Calculated properties

Cs2Al2P2S (C2/m) (+2% biaxial strain in the (001) plane) was studied in PET-OMat-S (machine-learned potential), where its volume per atom equals 29 Å3/atom.
Within PET-OMat-S (machine-learned potential), V2Mn3Al (#65) (+0.8% uniaxial strain along [100]) is found to have a volume per atom of 12 Å3/atom.
MgAcSnBr (#166) was studied in r2SCAN+D3(BJ), where its volume per atom equals 33 Å3/atom.
Mg2LaTaO6 (#14) was studied in PBEsol, where its volume per atom equals 12 Å3/atom.